LaSnSiSb [Pmmm] | DFT (r2SCAN) (remark: doubtful: the cell and its end members may not have kept one structure) | ΔH_mix relative to LaSn₂Sb (P4/mmm) and LaSi₂Sb (P4/mmm) 16.21 meV atom⁻¹